Computed values

amorphous Si39La30Ta22Ti9 oxide by HSE06 hybrid DFT (remark: a learned potential made the glass) -> calculated gap with tail states 4.834 eV